DFT results

- LaCoNiAs2 in I-4m2, -3% uniaxial strain along [001]: DFT-PBEsol net magnetic moment μ 0.1 μB per atom
- Ti2P in P-62m: DFT-PBEsol average volume per atom 14 A^3/atom
- tetragonal Sr2NbO4 (strontium niobium oxide) in I4/mmm, no. 139, uniaxial strain ∥ [110]: -1%: DFT-r2SCAN lowest optical phonon frequency at Γ (imaginary shown as negative) 89.62 cm^-1
- hexagonal CsAcSe2 (cesium actinium selenide) in P6_3/mmc, no. 194: DFT (LDA) bulk modulus B0 35 GPa
- CdSnAsSb in I212121: DFT (LDA) average volume per atom 30 A^3/atom
- trigonal Al3AsP2 in P3m1, no. 156: PET-OMat-S (machine-learned potential) VRH shear modulus G 44.13 GPa, aggregate Young's modulus Y (VRH) 111.1 GPa, elastic stiffness constant C11 143.6 GPa, elastic stiffness constant C12 47.73 GPa, elastic stiffness constant C13 38.39 GPa, elastic stiffness constant C33 153.5 GPa
- tetragonal Mg2Pd intermetallic in I4/mmm, no. 139: DFT-PBEsol N(E) within ~0.2 eV of EF 0.369 states/eV per atom, average band velocity magnitude at EF 8.621 10⁵ m/s, Drude plasma energy ħω_p averaged over directions 7.078 eV, bare in-plane plasma frequency ωp,ab 7.284 eV, ħω_p,c 6.647 eV, directionally averaged resistivity–mean free path product 9.826 10⁻¹⁶ Ω m²
- tetragonal MoIrNiZn intermetallic in I-4m2, no. 119: LAK N(E) within ~0.2 eV of EF 0.710 states/eV per atom, average band velocity magnitude at EF 2.825 10⁵ m/s
- orthorhombic Sr2Cu3O5 (strontium copper oxide) in Cmmm, no. 65: PBEsol+SOC N(E) within ~0.2 eV of EF 0.319 states/eV per atom
- hexagonal PSi2Ti6 in P-62m, no. 189, at the lattice parameters of Ti6Ga2P: DFT-PBEsol electron-phonon resistivity at 300 K 34 micro-ohm cm
- NiTi martensite, +3.6% [100]/[010] shear strain: PET-OMat-S (machine-learned potential) lowest optical phonon frequency at Γ (imaginary shown as negative) 147.2 cm^-1
- monoclinic Hg2InAlBr4 (mercury indium aluminum bromide) in Cm, no. 8: DFT-PBEsol lowest optical phonon frequency at Γ (imaginary shown as negative) 12.67 cm^-1, orientationally averaged electronic relative permittivity εr,∞ 6.102, n∞ (orientational average) 2.470